Computed values

At the PBEsol level, CaAl₂S₄ (Fd3̄m) shows a hole effective mass m_h* harmonically averaged over directions of 1.832 mₑ.
According to LAK, Fe2P-type BaCl₂ (uniaxially strained by -1% along [112̄0]) has a hole effective mass m_h* harmonically averaged over directions of 1.201 mₑ.
According to PBEsol, HfBaO₂S (P4/mmm) (remark: doubtful) has a hole effective mass m_h* harmonically averaged over directions of 1.422 mₑ.
At the r2SCAN level, SnGeC₂ (Cm) ((001)-plane biaxial strain: +1%, cell clamped out of plane) shows a hole effective mass m_h* harmonically averaged over directions of 0.361 mₑ, an energy relative to the unstrained structure of 3.466 meV/atom and a direction-averaged in-plane stress σ_ip (positive for tension) of 4.088 GPa.
At the PBE level, TiZrBa₂O₆ (P4mm) ((001)-plane biaxial strain: +1%) (remark: doubtful) shows a hole effective mass m_h* harmonically averaged over directions of 1.239 mₑ.
According to LDA, SnGeO₄ (Pmn2₁) (uniaxially strained by +0.5% along [100]) has a hole effective mass m_h* harmonically averaged over directions of 1.381 mₑ, an energy relative to the unstrained structure of 0.257 meV/atom and a longitudinal stress in uniaxial tension (+) or compression (−) of 1.695 GPa.
According to LDA, Ge₂As₂Te₅ (P3̄m1) (remark: doubtful: the k-points may have missed a band edge, or a crossing of bands) has a hole effective mass m_h* harmonically averaged over directions of 0.072 mₑ.
At the PBEsol level, AlGa₂In₃P₆ (C2) shows a hole effective mass m_h* harmonically averaged over directions of 0.194 mₑ.